Simulation summary

Crystal & Space group & System & Theory & Remark & WF [eV] \\
\hline
gallium(II) selenide & - & neutral Ga monovacancy in a sheet, simulation box of 32 atoms & r²SCAN & doubtful & 5.76 \\
tetragonal molybdenum diarsenide(100) & #139 & d$_{slab}$ = 5.0 Å & PBEsol & - & 4.28 \\
orthorhombic MoSi$_{6}$W$_{2}$(010) & #69 & d$_{slab}$ = 11.8 Å & PBE & - & 4.48 \\
ullmannite nickel antimony sulfide(001) & - & d$_{slab}$ = 11.9 Å & r²SCAN & - & 4.79 \\